Formula  Case  Functional  Remark  ΔE relative to the wurtzite film [meV per formula unit]
lanthanum-doped Al0.67Sc0.33N, hexagonal BN-like polymorph with planarity enforced, 8.33% cation-site doping  wz (0001) in-plane lattice, ε_∥ = +3%, 1 SQS, Al28Sc16La4N48  r2SCAN+rVV10  not checked against measurements  147.3
scandium-doped AlN, hexagonal BN-like polymorph with planarity enforced, 33.3% cation-site doping  wz (0001) in-plane lattice, ε_∥ = -3%, 1 SQS, Al32Sc16N48  r2SCAN+rVV10  not checked against measurements  467.8
layered hexagonal (held flat) Al0.67Sc0.33N with Ga on 16.7% of the cation sites  clamped to the wurtzite phase's (0001) plane at +2% biaxial strain, one quasi-random Al24Sc16Ga8N48 cell  r2SCAN  not checked against measurements  163.9
scandium-doped AlN, hexagonal BN-like polymorph with planarity enforced, 27.1% cation-site doping  wz (0001) in-plane lattice, ε_∥ = +1%, 1 SQS, Al35Sc13N48  r2SCAN+rVV10  not checked against measurements  206.5
layered hexagonal (held flat) Al0.75Sc0.25N with B on 8.33% of the cation sites  clamped to the wurtzite phase's (0001) plane at +2% biaxial strain, one quasi-random Al32Sc12B4N48 cell  LDA  not checked against measurements  102.6
scandium-doped AlN, hexagonal BN-like polymorph with planarity enforced, 25% cation-site doping  wz (0001) in-plane lattice, ε_∥ = -2%, 1 SQS, Al36Sc12N48  PBEsol  not checked against measurements  392.8
scandium-doped AlN, hexagonal BN-like polymorph with planarity enforced, 8.33% cation-site doping  wz (0001) in-plane lattice, ε_∥ = 0%, 1 SQS, Al44Sc4N48  r2SCAN  not checked against measurements  385.3
yttrium-doped AlN, hexagonal BN-like polymorph with planarity enforced, 16.7% cation-site doping  wz (0001) in-plane lattice, ε_∥ = -1%, 1 SQS, Al40Y8N48  PBEsol  not checked against measurements  422.9
magnesium-doped ZnO, hexagonal BN-like polymorph with planarity enforced, 33.3% cation-site doping  wz (0001) in-plane lattice, ε_∥ = -1%, 1 SQS, Zn32Mg16O48  HSE06 on r2SCAN+rVV10 geometries  not checked against measurements  311.4
yttrium-doped GaN, hexagonal BN-like polymorph with planarity enforced, 16.7% cation-site doping  wz (0001) in-plane lattice, ε_∥ = -3%, 1 SQS, Ga40Y8N48  HSE06 on r2SCAN+rVV10 geometries  not checked against measurements  538.3
layered hexagonal (held flat) AlN  clamped to the wurtzite phase's (0001) plane at +3% biaxial strain  PBEsol  not checked against measurements  183.5
boron-doped AlN, hexagonal BN-like polymorph with planarity enforced, 16.7% cation-site doping  wz (0001) in-plane lattice, ε_∥ = +3%, 1 SQS, Al40B8N48  LDA  not checked against measurements  244.6
yttrium-doped Al0.75Sc0.25N, hexagonal BN-like polymorph with planarity enforced, 8.33% cation-site doping  wz (0001) in-plane lattice, ε_∥ = +3%, 1 SQS, Al32Sc12Y4N48  PBEsol  not checked against measurements  76.0
layered hexagonal (held flat) AlN with In on 8.33% of the cation sites  clamped to the wurtzite phase's (0001) plane at +2% biaxial strain, one quasi-random Al44In4N48 cell  r2SCAN  not checked against measurements  332.9
scandium-doped GaN, hexagonal BN-like polymorph with planarity enforced, 50% cation-site doping  wz (0001) in-plane lattice, ε_∥ = -1%, 1 SQS, Ga24Sc24N48  r2SCAN  not checked against measurements  244.1
flat-layered hexagonal phase of ZnO, with out-of-plane buckling not allowed  0% biaxial strain relative to the wurtzite phase's (0001) plane  PBEsol  not checked against measurements  247.0
boron-doped AlN, hexagonal BN-like polymorph with planarity enforced, 4.17% cation-site doping  wz (0001) in-plane lattice, ε_∥ = +3%, 1 SQS, Al46B2N48  PBEsol  not checked against measurements  206.1
gallium-doped Al0.67Sc0.33N, hexagonal BN-like polymorph with planarity enforced, 8.33% cation-site doping  wz (0001) in-plane lattice, ε_∥ = 0%, 1 SQS, Al28Sc16Ga4N48  HSE06 on r2SCAN+rVV10 geometries  not checked against measurements  245.2
gadolinium-doped GaN, hexagonal BN-like polymorph with planarity enforced, 16.7% cation-site doping  wz (0001) in-plane lattice, ε_∥ = -2%, 1 SQS, Ga40Gd8N48  HSE06 on r2SCAN+rVV10 geometries  not checked against measurements  512.1
AlN, layered hexagonal, buckling suppressed by constraint, cation-site dopants Zn (8.33%) and Si (8.33%)  wz (0001) in-plane lattice, ε_∥ = -2%, 1 SQS, Al40Zn4Si4N48  r2SCAN+rVV10  not checked against measurements  611.2
indium-doped AlN, hexagonal BN-like polymorph with planarity enforced, 16.7% cation-site doping  wz (0001) in-plane lattice, ε_∥ = -1%, 1 SQS, Al40In8N48  PBEsol  not checked against measurements  549.7
flat-layered hexagonal phase of GaN, with out-of-plane buckling not allowed  +1% biaxial strain relative to the wurtzite phase's (0001) plane  LDA  not checked against measurements  534.3
gallium-doped Al0.75Sc0.25N, hexagonal BN-like polymorph with planarity enforced, 16.7% cation-site doping  wz (0001) in-plane lattice, ε_∥ = 0%, 1 SQS, Al28Sc12Ga8N48  PBEsol  not checked against measurements  293.1
lanthanum-doped Al0.67Sc0.33N, hexagonal BN-like polymorph with planarity enforced, 16.7% cation-site doping  wz (0001) in-plane lattice, ε_∥ = +2%, 1 SQS, Al24Sc16La8N48  HSE06 on r2SCAN+rVV10 geometries  not checked against measurements  179.4